Calculated properties

compound & case & functional & remark & result \\
\hline
polar orthorhombic (Pca21) Hf0.5Zr0.5O2 with La on 6.25% of the cation sites, Ce on 3.12% of the cation sites and compensating vacancies on 1.56% of the O sites & stress-free, one quasi-random Zr15Hf14La2CeO63 cell, single domain, axis 1 the long one and 3 along the polarization as counted from fluorite & DFT-PBEsol & not checked against measurements & elastic constant C44 78 GPa; elastic constant C55 71 GPa; elastic constant C66 104 GPa \\
Ar–Fe pair (neutral atoms, isolated) & lowest electronic state found, spin-unrestricted & scalar-relativistic r²SCAN & - & expectation value of S² (1.1 Å apart) 2.01; expectation value of S² (1.2 Å apart) 2.01; expectation value of S² (1.3 Å apart) 2.01; expectation value of S² (1.4 Å apart) 2.01; expectation value of S² (1.5 Å apart) 2.02; expectation value of S² (1.6 Å apart) 2.28 \\